{"formula": "gaseous InF", "case": "name: indium monofluoride", "xc": "binary-encounter-Bethe (BEB) theory on Hartree-Fock orbitals with an ωB97M-V threshold", "remark": "this method missed its lab check", "peak total electron-impact ionization cross section [Å²]": 4.89}
{"formula": "gaseous TaCl5(C2H4)", "case": "name: pentachloro(ethylene)tantalum", "xc": "binary-encounter-Bethe (BEB) theory on G0W0 levels//ωB97X-D3(BJ)", "remark": "not checked against measurements", "peak total electron-impact ionization cross section [Å²]": 27.1, "electron energy at the peak of the ionization cross section [eV]": 69}
{"formula": "gaseous SnH3(NH2)", "case": "name: amidotrihydridotin", "xc": "binary-encounter-Bethe (BEB) theory on G0W0 levels//ωB97X-D3(BJ)", "remark": "this method missed its lab check", "peak total electron-impact ionization cross section [Å²]": 8.17}
{"formula": "gaseous SbH(iPr)2", "case": "name: hydridodiisopropylantimony", "xc": "binary-encounter-Bethe (BEB) theory on Hartree-Fock orbitals with an ωB97M-V threshold", "remark": "this method missed its lab check", "peak total electron-impact ionization cross section [Å²]": 21.3}
{"formula": "gaseous SeMe(SMe)", "case": "name: (methanethiolato)(methyl)selenium", "xc": "binary-encounter-Bethe (BEB) theory on Hartree-Fock orbitals with an ωB97M-V threshold", "remark": "this method missed its lab check", "peak total electron-impact ionization cross section [Å²]": 13.8}
{"formula": "gaseous GaEtCl", "case": "name: chloro(ethyl)gallium", "xc": "binary-encounter-Bethe (BEB) theory on G0W0 levels//ωB97X-D3(BJ)", "remark": "this method missed its lab check", "peak total electron-impact ionization cross section [Å²]": 12.9}
{"formula": "gaseous ZrCpMe2", "case": "name: (cyclopentadienyl)dimethylzirconium", "xc": "binary-encounter-Bethe (BEB) theory on G0W0 levels//ωB97X-D3(BJ)", "remark": "not checked against measurements", "peak total electron-impact ionization cross section [Å²]": 25.0, "electron energy at the peak of the ionization cross section [eV]": 68}
{"formula": "gaseous GaH", "case": "name: gallium monohydride", "xc": "binary-encounter-Bethe (BEB) theory on Hartree-Fock orbitals with an ωB97M-V threshold", "remark": "this method missed its lab check", "peak total electron-impact ionization cross section [Å²]": 4.26}
{"formula": "gaseous GeMe3(StBu)", "case": "name: (tert-butanethiolato)trimethylgermane", "xc": "binary-encounter-Bethe (BEB) theory on G0W0 levels//ωB97X-D3(BJ)", "remark": "this method missed its lab check", "peak total electron-impact ionization cross section [Å²]": 29.6}
{"formula": "gaseous ReI3", "case": "name: rhenium triiodide", "xc": "binary-encounter-Bethe (BEB) theory on G0W0 levels//ωB97X-D3(BJ)", "remark": "not checked against measurements", "peak total electron-impact ionization cross section [Å²]": 22.6, "electron energy at the peak of the ionization cross section [eV]": 54}
{"formula": "gaseous BCl2(OtBu)", "case": "name: (tert-butoxy)dichloroborane", "xc": "binary-encounter-Bethe (BEB) theory on Hartree-Fock orbitals with an ωB97M-V threshold", "remark": "this method missed its lab check", "peak total electron-impact ionization cross section [Å²]": 18.7}
{"formula": "gaseous NbI4", "case": "name: niobium tetraiodide", "xc": "binary-encounter-Bethe (BEB) theory on G0W0 levels//ωB97X-D3(BJ)", "remark": "not checked against measurements", "peak total electron-impact ionization cross section [Å²]": 27.5, "electron energy at the peak of the ionization cross section [eV]": 54}
{"formula": "gaseous SiBr(NMe2)", "case": "name: bromo(dimethylamido)silicon", "xc": "binary-encounter-Bethe (BEB) theory on G0W0 levels//ωB97X-D3(BJ)", "remark": "this method missed its lab check", "peak total electron-impact ionization cross section [Å²]": 16.3}
{"formula": "gaseous TiHCl", "case": "name: chlorohydridotitanium", "xc": "binary-encounter-Bethe (BEB) theory on G0W0 levels//ωB97X-D3(BJ)", "remark": "not checked against measurements", "peak total electron-impact ionization cross section [Å²]": 8.48, "electron energy at the peak of the ionization cross section [eV]": 66}
{"formula": "gaseous CH3CHF2", "case": "name: 1,1-difluoroethane", "xc": "binary-encounter-Bethe (BEB) theory on G0W0 levels//ωB97X-D3(BJ)", "remark": "this method missed its lab check", "peak total electron-impact ionization cross section [Å²]": 7.18}
{"formula": "gaseous ZnCl(OtBu)", "case": "name: (tert-butoxo)chlorozinc", "xc": "binary-encounter-Bethe (BEB) theory on Hartree-Fock orbitals with an ωB97M-V threshold", "remark": "this method missed its lab check", "peak total electron-impact ionization cross section [Å²]": 17.2}
{"formula": "gaseous Zr(SiH3)(NMe2)3", "case": "name: tris(dimethylamido)(silyl)zirconium", "xc": "binary-encounter-Bethe (BEB) theory on G0W0 levels//ωB97X-D3(BJ)", "remark": "not checked against measurements", "peak total electron-impact ionization cross section [Å²]": 36.6, "electron energy at the peak of the ionization cross section [eV]": 69}
{"formula": "gaseous Se(NH2)(NHtBu)", "case": "name: amido(tert-butylamido)selenium", "xc": "binary-encounter-Bethe (BEB) theory on G0W0 levels//ωB97X-D3(BJ)", "remark": "this method missed its lab check", "peak total electron-impact ionization cross section [Å²]": 21.6}
{"formula": "gaseous GaMe3(PMe3)", "case": "name: trimethyl(trimethylphosphine)gallium", "xc": "binary-encounter-Bethe (BEB) theory on G0W0 levels//ωB97X-D3(BJ)", "remark": "this method missed its lab check", "peak total electron-impact ionization cross section [Å²]": 27.0}
{"formula": "gaseous Ga(C5Me5)Me", "case": "name: methyl(pentamethylcyclopentadienyl)gallium", "xc": "binary-encounter-Bethe (BEB) theory on Hartree-Fock orbitals with an ωB97M-V threshold", "remark": "this method missed its lab check", "peak total electron-impact ionization cross section [Å²]": 30.3}
{"formula": "gaseous SiF3(OSiMe3)", "case": "name: trifluoro(trimethylsiloxy)silane", "xc": "binary-encounter-Bethe (BEB) theory on Hartree-Fock orbitals with an ωB97M-V threshold", "remark": "this method missed its lab check", "peak total electron-impact ionization cross section [Å²]": 16.8}
{"formula": "gaseous GeMeI", "case": "name: iodo(methyl)germanium", "xc": "binary-encounter-Bethe (BEB) theory on G0W0 levels//ωB97X-D3(BJ)", "remark": "this method missed its lab check", "peak total electron-impact ionization cross section [Å²]": 13.1}
{"formula": "gaseous SbMe2(NiPr2)", "case": "name: (diisopropylamido)dimethylantimony", "xc": "binary-encounter-Bethe (BEB) theory on Hartree-Fock orbitals with an ωB97M-V threshold", "remark": "this method missed its lab check", "peak total electron-impact ionization cross section [Å²]": 28.8}
{"formula": "gaseous TiCp", "case": "name: (cyclopentadienyl)titanium", "xc": "binary-encounter-Bethe (BEB) theory on G0W0 levels//ωB97X-D3(BJ)", "remark": "not checked against measurements; a ground state's spin is unsure", "peak total electron-impact ionization cross section [Å²]": 16.9, "electron energy at the peak of the ionization cross section [eV]": 66}
{"formula": "gaseous CHI3", "case": "name: triiodomethane", "xc": "binary-encounter-Bethe (BEB) theory on G0W0 levels//ωB97X-D3(BJ)", "remark": "this method missed its lab check", "peak total electron-impact ionization cross section [Å²]": 19.0}
{"formula": "gaseous CuCp(SMe2)", "case": "name: (cyclopentadienyl)(dimethyl sulfide)copper", "xc": "binary-encounter-Bethe (BEB) theory on G0W0 levels//ωB97X-D3(BJ)", "remark": "not checked against measurements", "peak total electron-impact ionization cross section [Å²]": 26.1, "electron energy at the peak of the ionization cross section [eV]": 80}
{"formula": "gaseous MoO2Cl(NEtMe)", "case": "name: chloro(ethylmethylamido)dioxomolybdenum", "xc": "binary-encounter-Bethe (BEB) theory on G0W0 levels//ωB97X-D3(BJ)", "remark": "not checked against measurements", "peak total electron-impact ionization cross section [Å²]": 21.5, "electron energy at the peak of the ionization cross section [eV]": 80}
{"formula": "gaseous CF2ClI", "case": "name: chlorodifluoroiodomethane", "xc": "binary-encounter-Bethe (BEB) theory on G0W0 levels//ωB97X-D3(BJ)", "remark": "this method missed its lab check", "peak total electron-impact ionization cross section [Å²]": 11.8}
{"formula": "gaseous GeH2Ph", "case": "name: dihydrido(phenyl)germanium", "xc": "binary-encounter-Bethe (BEB) theory on G0W0 levels//ωB97X-D3(BJ)", "remark": "this method missed its lab check", "peak total electron-impact ionization cross section [Å²]": 18.7}
{"formula": "gaseous WO2Et2", "case": "name: diethyldioxotungsten", "xc": "binary-encounter-Bethe (BEB) theory on G0W0 levels//ωB97X-D3(BJ)", "remark": "not checked against measurements", "peak total electron-impact ionization cross section [Å²]": 19.7, "electron energy at the peak of the ionization cross section [eV]": 78}
{"formula": "gaseous AsH(OiPr)2", "case": "name: diisopropoxyarsine", "xc": "binary-encounter-Bethe (BEB) theory on Hartree-Fock orbitals with an ωB97M-V threshold", "remark": "this method missed its lab check", "peak total electron-impact ionization cross section [Å²]": 22.0}
{"formula": "gaseous CH2FCH2F", "case": "name: 1,2-difluoroethane", "xc": "binary-encounter-Bethe (BEB) theory on G0W0 levels//ωB97X-D3(BJ)", "remark": "this method missed its lab check", "peak total electron-impact ionization cross section [Å²]": 7.30}